Calculated properties

Calculations on a pair made of Sb at a substitutional site and N at a substitutional site in diamond cubic Si (charge 0, C3v symmetry, local vibrational mode: the only one, 2-fold degenerate) with r²SCAN yield a harmonic wavenumber of 676 cm-1, a harmonic wavenumber (64-site cell, one k-point) of 681 cm-1 and a harmonic wavenumber (¹⁵N in place of ¹⁴N at the defect's N) of 658 cm-1.
With rev-vdW-DF2, we obtain for the band of the O-H stretch of hydrogen-bonded OH bonded to Si (5 modes per cell) on α-quartz SiO2(10-10) with 7.6 vicinal silanols per nm² (1.3 nm² cell) (remark: such values missed their lab check in r2SCAN+rVV10) a harmonic wavenumber (intensity-weighted mean) of 3235 cm-1.
Calculations on the band of the rock of CH3 bonded to Si (the highest in wavenumber of 3 such; 3 modes per cell) at the reacting site after the step SiMe3(NMe2) → SiMe3* + NMe2* on bare monoclinic HfO2(-111) (1.3 nm² cell) with r2SCAN+rVV10 (remark: such values missed their lab check in r2SCAN+rVV10; the product may have lower forms) yield a harmonic wavenumber (intensity-weighted mean) of 845 cm-1 and a harmonic wavenumber with D in place of H of 733 cm-1.
Calculations on the band of the N-H stretch of weakly hydrogen-bonded NH2 bonded to Hf and Si (the higher in wavenumber of 2 such; one mode per cell) at the reacting site after the step N-HfCl3* + NH3 → N-HfCl2(NH2)* + HCl (earlier: HfCl4 binds at N-H and loses Cl as HCl) on β-Si3N4(0001) with 6.0 NH2 and 6.0 NH per nm² (1.5 nm² cell) with rev-vdW-DF2 (remark: such values missed their lab check in r2SCAN+rVV10; the product may have lower forms) yield a harmonic wavenumber of 3407 cm-1.